Calculated properties

| Crystal | Case | Functional | Remark | ΔBE(Zn 2p3/2) vs. the substrate peak [eV] |
|---|---|---|---|---|
| hydroxylated wurtzite ZnO(0001) surface with 5.6 OH per nm² in bridge sites | surface Zn atom (bonded to 4 O; 1.3 Å below the adsorbate-free surface's top heavy atom) beside the adsorbed product of the step OH* + HCOOH → O2CH* + H2O, surface concentration Γ = 0.92 nm⁻² | PBEsol ΔSCF on r²SCAN+rVV10 geometries | the slab has an unscreened polarization field; the slab's own field lowers the top's lines by roughly 0.2 eV against the substrate's; the product may have lower forms | 0.60 |